Simulation summary

Calculations on the gas-phase formation of Rh(CH<sub>3</sub>)<sub>4</sub>F<sub>2</sub> and Al(CH<sub>3</sub>)<sub>2</sub>F from Rh(CH<sub>3</sub>)<sub>3</sub>F<sub>3</sub> and Al(CH<sub>3</sub>)<sub>3</sub> via ligand exchange with ωB97X-D3(BJ) (remark: a species has a lower, rearranged form) yield a length of the reacting Rh–F bond in the first reactant of 1.84 angstrom, a Mayer bond index for the Rh-F bond that reacts in the first reactant of 0.77 and a Hirshfeld stockholder charge of the first reactant's rhodium atom of 0.67 e.